crystal; case; method; remark; W 4f7/2 BE (vs. E_F, one-point calibration to experiment) [eV]; W 4f7/2 binding energy shift relative to the substrate peak [eV]
clean W(110); "surface W atom (bonded to 10 W, and to 2 C and Ru of the adsorbate; 0.1 Å below the adsorbate-free surface's top heavy atom; one of 2 alike) beside intact adsorbed tricarbonyl(1,3-cyclohexadiene)ruthenium, coverage 0.88 per nm²"; PBEsol ΔSCF on r2SCAN+rVV10 geometries; "its lab check passed, but had no case like this; partly dissociated, with a bond stretched by over 18%"; 31.20; -0.19